Computed values

hybrid DFT (HSE06) gives ordered Ta₀.₂₅Nb₀.₇₅Mo (Pmmm, no. 47) (remark: without LO-TO splitting) a top zone-centre optical mode of 259 cm⁻¹.

rVV10 predicts that LaFBr₂ (P6₃/mmc, no. 194) ([112̄0] axis strained uniaxially by -1.5%) (remark: without LO-TO splitting) has a top zone-centre optical mode of 315 cm⁻¹.